First-principles data

Ti3VC3 in Cmcm | BLYP (remark: doubtful: it includes the strain energy of another functional's geometry) | formation energy: -0.83 eV atom⁻¹
PbSr<sub>3</sub>H<sub>2</sub> in Cmcm, orthorhombic | GGA-PBEsol | formation energy: -0.59 eV atom⁻¹
HgAg<sub>2</sub>GeSSe<sub>3</sub> in Cm, monoclinic | HSE | formation energy: -0.30 eV atom⁻¹
beta1-potassium hexafluorouranate(IV) | r²SCAN | formation energy: -3.67 eV atom⁻¹
BaSiTe<sub>3</sub> in C2/m, monoclinic | PET-OMat-S (machine-learned potential) | formation energy: -0.73 eV atom⁻¹
WCo4Ir4 in Cm | HSE (remark: doubtful: it includes the strain energy of another functional's geometry) | formation energy: -0.08 eV atom⁻¹
MnV<sub>2</sub> in I4/mmm, tetragonal | MACE-MPA-0 (machine-learned potential) | formation energy: -0.25 eV atom⁻¹
C4H5NO4Se in P-1 | MACE-MPA-0+D3(BJ) (machine-learned potential) | formation energy: -0.46 eV atom⁻¹
CuLaGe in P6<sub>3</sub>/mmc, hexagonal | HSE (remark: doubtful: it includes the strain energy of another functional's geometry) | formation energy: -0.78 eV atom⁻¹
Sc2GeAt2 in R-3m | r2SCAN+rVV10 (remark: doubtful: it includes the strain energy of another functional's geometry) | formation energy: -1.25 eV atom⁻¹
VSi in P2<sub>1</sub>3, cubic | r²SCAN | formation energy: -0.45 eV atom⁻¹
anti-CdCl2-type dicesium oxide in R-3m, rhombohedral | LDA (remark: doubtful: it includes the strain energy of another functional's geometry) | formation energy: -1.27 eV atom⁻¹ [experiment: formation enthalpy -1.188 eV/atom]